cubic Au4GeSb3 (Pm-3m), neutral antimony on the germanium site, 32-atom cell, chemical potentials of the pure elements by LAK (remark: doubtful: it includes the strain energy of another functional's geometry) → ΔEf -0.26 eV
Mg2YSi2 (P4/mmm), neutral Mg vacancy (site 2 of 2), 30-atom cell, from the pure elements by DFT-LDA (remark: doubtful: it includes the strain energy of another functional's geometry) → ΔEf 0.99 eV
Sr2Rh3PtGa4 (P-4m2), neutral Rh vacancy (5-fold site), 30-atom cell, from the pure elements by r²SCAN+rVV10 → ΔEf 1.62 eV
tetragonal ZnSc2La (P4/mmm), neutral lanthanum on the scandium site, 32-atom cell, chemical potentials of the pure elements by HSE06 hybrid DFT (remark: doubtful: it includes the strain energy of another functional's geometry) → ΔEf 0.24 eV
cubic WV6Ge (Pm-3), neutral germanium-site vacancy, 32-atom cell, chemical potentials of the pure elements by r²SCAN+SOC → ΔEf 5.05 eV
rhombohedral Ga8P7As (R3), neutral phosphorus-site vacancy (site 1 of 3), 32-atom cell, chemical potentials of the pure elements by r²SCAN+SOC (remark: doubtful: it includes the strain energy of another functional's geometry) → ΔEf 2.72 eV
orthorhombic SnGe15 (Amm2), neutral germanium-site vacancy (site 7 of 11), 32-atom simulation cell, Sn-rich chemical potentials by BEEF-vdW (remark: doubtful: it includes the strain energy of another functional's geometry) → ΔEf 0.83 eV
trigonal Ru2Ba3LiO9 (P-3m1), neutral oxygen-site vacancy (next to 1 Ru), 30-atom cell, chemical potentials of the pure elements by MACE-MPA-0 (machine-learned potential) → ΔEf 2.22 eV
orthorhombic Ga2Rh5Ge (Pbam), neutral germanium on the gallium site, 32-atom cell, chemical potentials of the pure elements by HSE06 hybrid DFT (remark: doubtful: it includes the strain energy of another functional's geometry) → ΔEf 0.21 eV
trigonal NiPtCoSi6 (P3m1), neutral platinum-site vacancy, 36-atom cell, chemical potentials of the pure elements by r2SCAN meta-GGA (remark: doubtful) → ΔEf 3.24 eV
tetragonal Mg2BaSb2 (I4/mmm), neutral antimony-site vacancy, 45-atom cell, chemical potentials of the pure elements by vdW-DF-cx (remark: doubtful: it includes the strain energy of another functional's geometry) → ΔEf 2.80 eV
rhombohedral Zn3HgS3Se (R3m), neutral selenium-site vacancy, 32-atom cell, chemical potentials of the pure elements by HSE06 hybrid DFT → ΔEf 2.37 eV